Calculated properties

SnGeSe4 (space group No. 12), atomically thin sheet, 1 monolayer | PBE+D3(BJ) | average distance from each atom to its closest neighbor: 2.610 Å | vertical distance between the top and bottom atoms: 3.150 Å | lattice parameter a: 3.714 Å | lattice parameter b: 6.435 Å
HfTaSe4 (space group No. 10), atomically thin sheet, 1 monolayer | LDA | vacuum work function: 5.06 eV
boron nitride (space group No. 42), neutral N vacancy (VN), B-rich environment, 24 atoms per supercell | PET-OMat-S (machine-learned potential) (remark: doubtful: it includes the strain energy of another functional's geometry) | energy of formation: 4.56 eV
Sn2GeSe6 (space group No. 162), atomically thin sheet, 2L | PBE+D3(BJ) | E_vac − E_CBM: 5.45 eV
SrGeMoO6 (space group No. 149) | PBE | elastic tensor component C13: 49.52 GPa | elastic tensor component C33: 106.9 GPa | elastic tensor component C44: 34.07 GPa | Poisson's ratio (Voigt–Reuss–Hill average): 0.322 | longitudinal wave velocity of the polycrystalline aggregate: 5.610 km s⁻¹ | polycrystalline transverse sound velocity: 2.872 km s⁻¹
Hf2ZrS6 (space group No. 12) | MACE-MPA-0+D3(BJ) (machine-learned potential) | shear modulus (VRH average): 25.26 GPa | E_VRH: 64.26 GPa
ZrSiC2 (space group P3m1), (11-20) surface, 8.2 Å film | rev-vdW-DF2 (remark: doubtful: it includes the strain energy of another functional's geometry) | surface formation energy: 1.41 J m⁻²
Ti2NbCN2 (space group Immm), P substituting for N, 25% P | PBE | density of states N(E) averaged over approximately E_F ± 0.4 eV: 0.328 states/eV per atom